Relaxed structures from a DFT study of Ca on Ga's site at the perfect basal screw dislocation in GaN (P63mc)

They can include metastable forms and reference structures, such as a clean host or a free molecule. Learned potentials proposed many of the starting structures, and made any amorphous part.

The defect in the dipole's cell (CaGa287N288, charge -1), relaxed in r2SCAN:
576
Lattice="16.6421 -15.5336 1.5917 16.5744 15.5336 -1.592 0 0 12.7345" pbc="T T T"
N 23.25 7.485 -0.669
Ga 10.363 8.082 -0.624
N 12.203 7.448 -0.471
Ga 21.42 8.104 -0.51
N 21.428 10.058 -0.493
Ga 12.205 10.67 -0.487
N 21.422 4.871 -0.39
Ga 12.217 5.499 -0.413
N 17.733 7.459 -0.403
Ga 15.895 8.091 -0.395
N 15.897 10.041 -0.401
Ga 17.736 10.68 -0.396
N 15.898 4.865 -0.307
Ga 17.738 5.507 -0.316
N 17.734 12.631 -0.325
Ga 15.894 13.266 -0.301
N 12.2 2.261 -0.179
N 23.013 2.125 -0.07
N 17.713 2.274 -0.118
Ga 15.887 2.914 -0.137
Ga 21.332 2.909 -0.142
N 15.922 -0.319 0.145
Ga 17.755 0.327 0.127
N 21.391 -0.375 0.238
Ga 12.239 0.316 0.184
N 3.866 2.273 0.204
N 25.976 2.267 0.238
Ga 29.766 2.912 0.174
N 17.767 -2.907 0.33
Ga 15.93 -2.268 0.302
N 12.247 -2.916 0.389
Ga 21.44 -2.298 0.433
N 10.428 -0.325 0.379
Ga 23.202 0.296 0.375
Ga 10.413 -2.271 0.529
N 23.293 -2.894 0.641
Ga 7.611 2.9 0.559
N 7.614 4.849 0.61
Ga 26.044 5.471 0.591
N 10.409 -5.491 0.65
Ga 23.308 -4.846 0.66
N 27.009 -5.503 0.942
Ga 6.701 -4.855 0.934
Ga 24.201 8.092 0.886
N 6.69 -2.894 0.963
N 24.213 4.84 0.984
Ga 9.443 5.488 0.966
N 9.429 7.439 0.954
Ga 27.01 -2.263 1.061
N 20.491 7.465 1.098
Ga 13.131 8.087 1.127
N 13.134 10.035 1.11
Ga 20.501 10.682 1.115
N 28.847 -2.918 1.201
Ga 4.855 -2.273 1.173
N 27.025 -0.318 1.218
N 9.392 2.246 1.245
Ga 24.132 2.883 1.194
N 13.143 4.858 1.203
Ga 20.496 5.512 1.199
N 14.97 7.454 1.197
Ga 18.655 8.095 1.183
N 18.66 10.047 1.188
Ga 14.971 10.676 1.192
Ga 6.647 0.347 1.314
N 18.651 4.874 1.287
Ga 14.978 5.503 1.271
N 14.972 12.625 1.274
Ga 18.658 13.268 1.274
N 4.84 -0.32 1.387
N 32.54 -0.319 1.449
Ga 28.84 0.318 1.399
Ga 13.131 2.911 1.403
Ga 1.151 0.328 1.475
N 14.961 2.271 1.472
N 20.393 2.264 1.476
Ga 18.603 2.922 1.475
N 15.023 -13.265 1.713
Ga 18.686 -12.613 1.744
Ga 14.997 0.321 1.719
N 28.806 2.265 1.738
N 13.172 -0.323 1.792
N 18.659 -0.326 1.753
Ga 20.486 0.328 1.777
Ga 4.799 2.924 1.834
N 18.703 -10.663 1.904
Ga 15.02 -10.03 1.905
N 15.008 -2.91 1.909
Ga 18.685 -2.271 1.919
Ga 26.965 2.905 1.865
N 13.189 -10.673 1.963
Ga 20.538 -10.023 1.995
N 15.014 -8.08 1.985
Ga 13.171 -7.449 2.049
Ga 18.696 -7.441 2.006
N 18.695 -5.494 2.001
Ga 15.011 -4.859 1.991
N 20.518 -2.919 2.032
Ga 13.17 -2.272 1.955
Ga 9.445 0.316 1.961
N 6.593 2.24 2.023
N 20.536 -8.076 2.095
N 13.174 -5.498 2.069
Ga 20.536 -4.863 2.081
N 24.277 -0.326 2.075
N 26.998 4.849 2.145
N 9.462 -8.098 2.214
N 9.463 -2.902 2.163
Ga 6.666 5.487 2.192
Ga 24.235 -7.449 2.304
N 24.24 -5.496 2.275
Ga 9.473 -4.854 2.253
Ga 24.241 -2.261 2.253
N 7.637 -5.484 2.51
Ga 26.078 -4.857 2.521
Ga 7.639 -2.259 2.543
N 23.265 7.446 2.499
N 26.069 -2.911 2.614
N 10.386 4.848 2.598
Ga 23.268 5.489 2.593
Ga 10.363 8.082 2.56
N 12.203 7.448 2.711
Ga 21.429 8.091 2.672
N 21.434 10.048 2.689
Ga 12.206 10.67 2.696
N 3.921 -2.898 2.765
Ga 29.774 -2.269 2.817
N 7.687 -0.313 2.756
Ga 26.042 0.325 2.821
Ga 10.376 2.905 2.835
N 21.424 4.872 2.79
Ga 12.217 5.499 2.77
N 17.73 7.461 2.783
Ga 15.893 8.092 2.789
N 15.897 10.042 2.782
Ga 17.736 10.68 2.787
N 23.178 2.241 2.896
N 15.896 4.866 2.878
Ga 17.734 5.511 2.872
N 17.734 12.631 2.858
Ga 15.895 13.267 2.88
N 2.082 -0.316 3.04
N 29.783 -0.321 2.975
Ga 3.905 0.338 3.026
N 12.2 2.262 3.005
Ga 21.38 2.915 2.993
Ga 31.607 0.323 3.054
N 17.692 2.273 3.087
Ga 15.873 2.916 3.057
N 17.768 -13.26 3.314
Ga 15.937 -12.618 3.317
N 15.915 -0.32 3.333
Ga 17.744 0.327 3.318
Ga 29.74 2.914 3.34
N 21.434 -0.326 3.417
Ga 12.239 0.317 3.368
N 3.869 2.273 3.386
N 15.946 -10.668 3.484
Ga 17.778 -10.025 3.501
N 17.763 -2.906 3.519
Ga 15.926 -2.269 3.488
Ga 23.247 0.347 3.526
N 25.996 2.259 3.476
N 21.467 -10.659 3.588
Ga 12.251 -10.036 3.576
N 12.243 -8.083 3.646
N 17.775 -8.077 3.591
Ga 15.934 -7.442 3.577
N 15.935 -5.493 3.585
Ga 17.773 -4.855 3.585
N 12.245 -2.918 3.572
Ga 21.457 -2.272 3.618
N 10.428 -0.324 3.562
Ga 21.467 -7.444 3.703
N 21.469 -5.496 3.688
Ga 12.244 -4.867 3.666
Ga 10.413 -2.269 3.714
Ga 7.611 2.901 3.743
Ga 10.397 -7.457 3.793
N 10.406 -5.5 3.829
Ga 23.308 -4.85 3.848
N 23.293 -2.901 3.833
N 7.614 4.85 3.794
Ga 26.053 5.488 3.787
N 23.304 -8.095 3.874
N 27.011 -5.502 4.126
Ga 6.7 -4.847 4.121
N 6.689 -2.89 4.147
Ga 9.443 5.488 4.15
N 9.43 7.438 4.137
Ga 24.202 8.083 4.066
Ga 27.015 -2.264 4.246
N 24.227 4.863 4.175
Ga 24.216 2.911 4.317
N 20.496 7.463 4.279
Ga 13.131 8.087 4.31
N 13.136 10.034 4.292
Ga 20.503 10.679 4.297
N 28.852 -2.918 4.383
Ga 4.854 -2.271 4.357
N 27.035 -0.322 4.396
N 9.392 2.247 4.429
N 13.141 4.859 4.386
Ga 20.5 5.511 4.384
N 14.969 7.454 4.38
Ga 18.659 8.095 4.366
N 18.661 10.047 4.37
Ga 14.973 10.676 4.375
Ga 6.647 0.348 4.498
N 18.658 4.873 4.468
Ga 14.976 5.504 4.456
N 14.977 12.624 4.457
Ga 18.658 13.267 4.458
N 4.84 -0.319 4.571
N 32.543 -0.318 4.626
Ga 28.848 0.319 4.582
N 20.454 2.275 4.624
Ga 13.126 2.912 4.59
Ga 18.636 2.92 4.646
Ga 1.153 0.328 4.655
N 14.952 2.27 4.661
N 15.006 -13.261 4.886
Ga 18.69 -12.612 4.925
N 18.677 -0.317 4.933
Ga 14.993 0.322 4.906
N 28.827 2.265 4.922
N 13.169 -0.324 4.976
Ga 20.506 0.339 4.962
Ga 4.799 2.924 5.018
N 13.186 -10.672 5.143
N 18.705 -10.662 5.086
Ga 15.018 -10.03 5.087
N 15.006 -2.909 5.095
Ga 13.168 -2.273 5.139
Ga 18.691 -2.265 5.102
Ga 9.445 0.318 5.145
Ga 26.996 2.912 5.074
Ga 20.539 -10.022 5.178
N 15.012 -8.079 5.168
Ga 13.169 -7.446 5.231
Ga 18.699 -7.438 5.189
N 18.699 -5.49 5.185
Ga 15.01 -4.858 5.175
N 20.527 -2.903 5.211
N 24.285 -0.307 5.241
N 6.592 2.24 5.206
N 20.537 -8.076 5.279
N 13.173 -5.497 5.252
Ga 20.54 -4.853 5.263
N 9.463 -2.905 5.346
N 27.007 4.857 5.333
N 9.466 -8.087 5.401
Ga 9.472 -4.859 5.434
Ga 24.244 -2.248 5.435
Ga 6.665 5.487 5.376
Ga 24.236 -7.451 5.488
N 24.242 -5.5 5.459
N 7.634 -5.49 5.689
Ga 26.078 -4.856 5.704
Ga 7.641 -2.257 5.727
N 23.266 7.451 5.677
Ga 10.364 8.081 5.743
N 26.07 -2.91 5.796
N 10.386 4.848 5.783
Ga 23.276 5.491 5.783
N 3.921 -2.9 5.947
N 7.687 -0.312 5.94
N 12.204 7.448 5.895
Ga 21.43 8.091 5.856
N 21.434 10.048 5.873
Ga 12.209 10.667 5.879
Ga 29.78 -2.271 5.999
Ga 26.058 0.331 6.001
N 23.213 2.262 5.992
Ga 10.374 2.906 6.02
N 21.429 4.881 5.973
Ga 12.217 5.499 5.955
N 17.731 7.461 5.963
Ga 15.894 8.092 5.972
N 15.897 10.042 5.965
Ga 17.736 10.681 5.971
N 17.735 12.632 6.042
N 15.898 4.866 6.06
Ga 17.736 5.51 6.053
Ga 15.895 13.266 6.065
N 2.08 -0.316 6.224
N 29.799 -0.325 6.151
Ga 3.904 0.339 6.21
Ga 31.618 0.323 6.234
N 12.198 2.262 6.191
Ga 15.884 2.916 6.234
Ga 21.411 2.925 6.166
N 17.708 2.276 6.255
N 17.77 -13.26 6.491
Ga 15.94 -12.616 6.487
N 15.922 -0.318 6.513
Ga 17.753 0.33 6.499
Ga 29.781 2.921 6.509
N 21.451 -0.314 6.598
Ga 12.237 0.317 6.553
N 3.866 2.274 6.569
N 15.948 -10.666 6.663
Ga 17.78 -10.024 6.682
N 17.766 -2.903 6.7
Ga 15.929 -2.267 6.671
N 10.427 -0.324 6.746
Ga 23.263 0.376 6.702
N 26.019 2.256 6.653
N 21.467 -10.66 6.771
Ga 12.258 -10.029 6.761
N 12.245 -8.077 6.829
N 17.776 -8.075 6.772
Ga 15.936 -7.44 6.759
N 15.936 -5.491 6.767
Ga 12.245 -4.864 6.849
Ga 17.775 -4.852 6.768
N 12.245 -2.916 6.756
Ga 21.466 -2.262 6.802
Ga 21.467 -7.443 6.886
N 21.47 -5.494 6.868
Ga 10.412 -2.268 6.897
Ga 7.61 2.901 6.927
Ga 10.4 -7.45 6.981
N 10.407 -5.494 7.011
Ga 23.309 -4.849 7.029
N 23.298 -2.901 7.01
N 7.614 4.849 6.978
Ga 26.054 5.492 6.976
N 23.303 -8.095 7.058
Ga 24.203 8.1 7.242
N 27.013 -5.505 7.308
Ga 6.7 -4.846 7.302
N 6.689 -2.889 7.328
Ga 9.443 5.488 7.334
N 9.43 7.439 7.321
Ga 27.025 -2.269 7.425
N 24.229 4.863 7.355
Ga 4.853 -2.27 7.539
Ga 24.224 2.901 7.493
N 20.491 7.466 7.46
Ga 13.132 8.085 7.495
Ga 18.657 8.095 7.548
N 13.136 10.031 7.478
Ga 20.501 10.682 7.48
N 28.86 -2.924 7.565
N 27.065 -0.336 7.561
N 9.39 2.246 7.614
N 13.143 4.859 7.57
N 18.656 4.877 7.649
Ga 14.979 5.503 7.639
Ga 20.5 5.512 7.567
N 14.971 7.453 7.564
N 18.66 10.048 7.554
Ga 14.973 10.675 7.559
N 14.976 12.623 7.642
Ga 18.657 13.268 7.642
Ga 6.646 0.348 7.682
N 4.839 -0.318 7.754
N 32.542 -0.318 7.813
Ga 1.152 0.328 7.841
Ga 28.87 0.322 7.757
N 14.961 2.271 7.841
N 20.449 2.284 7.785
Ga 13.131 2.912 7.772
Ga 18.64 2.926 7.821
N 15.035 -13.263 8.061
Ga 18.686 -12.612 8.107
N 18.683 -0.315 8.112
Ga 14.998 0.323 8.088
Ga 20.512 0.352 8.139
N 28.893 2.265 8.076
N 13.172 -0.322 8.159
Ga 4.797 2.924 8.202
Ga 27.063 2.907 8.221
N 13.198 -10.665 8.321
N 18.703 -10.662 8.269
Ga 15.026 -10.026 8.269
N 15.017 -8.076 8.35
N 15.008 -2.907 8.277
Ga 13.17 -2.271 8.322
Ga 18.695 -2.263 8.283
Ga 9.444 0.316 8.329
Ga 20.538 -10.023 8.361
Ga 13.175 -7.443 8.414
Ga 18.698 -7.438 8.372
N 13.176 -5.493 8.435
N 18.699 -5.49 8.367
Ga 15.012 -4.857 8.358
Ga 20.541 -4.854 8.443
N 20.53 -2.906 8.388
N 24.331 -0.335 8.399
N 6.591 2.24 8.39
N 20.537 -8.076 8.462
N 9.464 -2.899 8.529
N 27.021 4.864 8.507
N 9.467 -8.079 8.584
N 24.243 -5.498 8.642
Ga 9.474 -4.851 8.616
Ga 24.259 -2.259 8.61
Ga 6.665 5.486 8.559
Ga 24.236 -7.45 8.672
N 23.254 7.491 8.839
N 7.638 -5.477 8.868
Ga 26.082 -4.861 8.888
Ga 7.639 -2.259 8.912
Ga 10.363 8.081 8.928
N 26.082 -2.918 8.978
N 10.386 4.848 8.966
Ga 23.273 5.526 8.955
Ga 21.425 8.103 9.035
N 3.92 -2.897 9.13
N 7.686 -0.313 9.124
N 23.176 2.184 9.062
Ga 12.217 5.498 9.138
N 12.204 7.448 9.08
N 17.732 7.46 9.148
N 15.896 10.041 9.15
N 21.428 10.058 9.057
Ga 12.209 10.665 9.064
Ga 29.777 -2.274 9.185
Ga 26.115 0.33 9.164
Ga 10.376 2.905 9.203
N 15.9 4.865 9.244
N 21.427 4.883 9.151
Ga 17.739 5.509 9.237
Ga 15.895 8.091 9.156
Ga 17.736 10.68 9.155
N 17.734 12.631 9.226
N 29.791 -0.327 9.344
Ga 21.44 2.923 9.327
Ga 15.894 13.265 9.25
N 2.079 -0.315 9.409
Ga 3.903 0.338 9.395
Ga 31.614 0.321 9.423
N 12.2 2.262 9.373
N 17.716 2.275 9.435
Ga 15.89 2.915 9.417
N 17.772 -13.26 9.677
Ga 15.941 -12.618 9.676
N 15.924 -0.317 9.696
Ga 12.238 0.316 9.736
Ga 17.757 0.329 9.679
N 26.22 2.19 9.746
Ga 29.775 2.909 9.7
N 15.948 -10.668 9.849
N 21.442 -0.329 9.772
Ga 23.25 0.362 9.795
N 3.866 2.273 9.754
Ga 12.264 -10.027 9.942
Ga 17.78 -10.026 9.867
Ga 15.936 -7.441 9.944
N 12.247 -2.914 9.94
N 17.767 -2.904 9.88
Ga 15.93 -2.266 9.853
N 10.428 -0.324 9.93
N 21.466 -10.66 9.955
N 12.253 -8.073 10.011
N 17.776 -8.077 9.956
N 15.936 -5.491 9.951
N 21.473 -5.496 10.049
Ga 12.248 -4.862 10.033
Ga 17.774 -4.853 9.95
Ga 21.463 -2.272 9.981
Ga 21.468 -7.445 10.068
Ga 10.413 -2.27 10.082
Ga 7.61 2.9 10.111
Ga 26.045 5.516 10.144
N 23.304 -8.096 10.241
Ga 10.409 -7.439 10.159
N 10.41 -5.485 10.192
Ga 23.311 -4.846 10.213
N 23.302 -2.895 10.192
N 7.613 4.849 10.161
Ga 24.202 8.062 10.428
N 27.011 -5.504 10.496
Ga 6.701 -4.854 10.49
N 6.69 -2.893 10.514
N 24.217 5.071 10.518
Ga 9.443 5.487 10.517
N 9.429 7.438 10.505
Ga 27.019 -2.278 10.617
N 20.497 7.464 10.645
Ga 4.854 -2.272 10.723
Ga 20.505 5.506 10.747
N 14.971 7.453 10.748
Ga 13.132 8.086 10.679
Ga 18.66 8.094 10.732
N 13.135 10.033 10.663
N 18.659 10.047 10.738
Ga 14.973 10.674 10.743
Ga 20.5 10.685 10.664
N 28.857 -2.925 10.752
N 27.045 -0.35 10.783
N 9.391 2.246 10.797
N 13.143 4.858 10.753
N 18.66 4.872 10.835
Ga 14.979 5.502 10.822
N 14.974 12.623 10.827
Ga 18.657 13.269 10.826
N 4.839 -0.32 10.938
Ga 6.646 0.347 10.866
Ca 24.33 2.838 10.914
N 32.54 -0.319 11.001
Ga 1.15 0.328 11.026
Ga 28.852 0.304 10.952
N 14.961 2.27 11.021
N 20.473 2.273 10.976
Ga 13.132 2.911 10.955
Ga 18.652 2.918 11.002
N 15.033 -13.266 11.254
Ga 18.686 -12.613 11.294
N 13.173 -0.322 11.342
N 18.682 -0.317 11.294
Ga 14.998 0.322 11.27
Ga 20.52 0.334 11.324
N 28.889 2.249 11.298
Ga 4.797 2.924 11.386
Ga 27.079 2.884 11.386
N 13.194 -10.675 11.51
N 18.703 -10.663 11.454
Ga 15.023 -10.031 11.455
Ga 20.538 -10.023 11.546
N 15.015 -8.079 11.535
Ga 15.011 -4.858 11.542
N 15.009 -2.908 11.46
Ga 13.171 -2.271 11.506
Ga 18.693 -2.266 11.465
Ga 9.445 0.316 11.513
N 20.537 -8.076 11.645
Ga 13.172 -7.446 11.6
Ga 18.697 -7.442 11.556
N 13.175 -5.495 11.62
N 18.696 -5.495 11.55
Ga 20.537 -4.864 11.623
N 20.523 -2.922 11.563
N 24.269 -0.281 11.616
N 6.591 2.24 11.574
N 9.463 -2.906 11.714
N 27.006 4.835 11.685
Ga 6.665 5.487 11.743
N 9.489 -8.053 11.762
N 24.24 -5.5 11.826
Ga 9.47 -4.863 11.803
Ga 24.24 -2.233 11.793
Ga 24.235 -7.451 11.855
N 7.635 -5.495 12.057
Ga 26.074 -4.856 12.073
Ga 7.64 -2.26 12.095
N 10.387 4.848 12.15
Ga 23.264 5.528 12.128
N 26.062 -2.911 12.167
N 3.92 -2.896 12.315
N 7.687 -0.314 12.307
Ga 29.776 -2.275 12.371
Ga 26.043 0.323 12.364
Ga 10.376 2.905 12.386
N 29.788 -0.329 12.535
N 2.079 -0.315 12.593
Ga 3.904 0.337 12.578
Ga 31.609 0.32 12.61
N 17.768 -13.26 12.864
Ga 15.937 -12.62 12.867
N 15.946 -10.67 13.036
N 21.466 -10.66 13.139
Ga 12.257 -10.036 13.125
Ga 17.778 -10.027 13.052
N 17.775 -8.079 13.141
Ga 15.935 -7.443 13.128
N 15.935 -5.493 13.135
Ga 17.774 -4.856 13.133
N 12.248 -8.083 13.199
N 21.469 -5.494 13.236
Ga 12.246 -4.864 13.218
Ga 10.404 -7.446 13.348
Ga 21.467 -7.444 13.253
N 23.303 -8.095 13.425
